First-principles data

formula, case, functional, remark, transition-state energy relative to the gas-phase reactant [eV]
"SiH3Cl* → SiH3* + Cl* elementary reaction on Si-terminated PtSi ((011) facet, axes b < a < c) with an Pt precoverage of 17.7 per nm²", 1.58 nm² cell, RPBE//rev-vdW-DF2, "the path may rise further; only an estimate, as no saddle converged; further bonds break past the saddle", 0.27